Simulation summary

r²SCAN+rVV10 and r²SCAN run on triclinic Cs2Hg3Sn2S8 (cesium mercury tin sulfide) in P-1 finished: strongest infrared line = 328 cm-1, strongest infrared line's intensity = 502 km/mol, total infrared intensity = 3344 km/mol, highest polar longitudinal frequency = 371 cm-1
r2SCAN run on ZrTi2Pt4Sb4 in I-42m finished: strongest infrared line = 223 cm-1, strongest infrared line's intensity = 679 km/mol, total infrared intensity = 1910 km/mol, highest polar longitudinal frequency = 265 cm-1
r2SCAN run on LaCu2InO4 in P-3m1 finished: strongest infrared line = 306 cm-1, strongest infrared line's intensity = 2367 km/mol, total infrared intensity = 3945 km/mol, highest polar longitudinal frequency = 703 cm-1
r²SCAN+rVV10 and r²SCAN run on BaAl4Se7 in Pc finished: strongest infrared line = 305 cm-1, strongest infrared line's intensity = 530 km/mol, total infrared intensity = 3562 km/mol, highest polar longitudinal frequency = 440 cm-1
r2SCAN run on orthorhombic NaCdVO4 (sodium cadmium vanadium oxide) in Cmcm finished: strongest infrared line = 736 cm-1, strongest infrared line's intensity = 1394 km/mol, total infrared intensity = 4574 km/mol, highest polar longitudinal frequency = 960 cm-1
r²SCAN+rVV10 and HSE06 run on orthorhombic CsCuUSe3 (cesium copper uranium selenide) in Cmcm finished: strongest infrared line = 143 cm-1, strongest infrared line's intensity = 365 km/mol, total infrared intensity = 923 km/mol, highest polar longitudinal frequency = 228 cm-1
r2SCAN run on monoclinic CaTa2O3(PO4)2 in C2/c finished: strongest infrared line = 830 cm-1, strongest infrared line's intensity = 3426 km/mol, total infrared intensity = 22959 km/mol, highest polar longitudinal frequency = 1214 cm-1
r2SCAN run on hexagonal CsHg(NO3)Cl2 in P6_3/mmc finished: strongest infrared line = 1349 cm-1, strongest infrared line's intensity = 1709 km/mol, total infrared intensity = 2083 km/mol, highest polar longitudinal frequency = 1383 cm-1